DFT results

r2SCAN with semicore states gives a Ga atom (bonded to 4 O at 1.80 to 1.88 Å) in amorphous InGaZnO4 (cooled at 3 K/ps) (defect-free, quenched sample 2) (remark: such values missed their lab check; a learned potential made the glass) a quadrupole coupling C_Q of ⁷¹Ga of -15.6 MHz.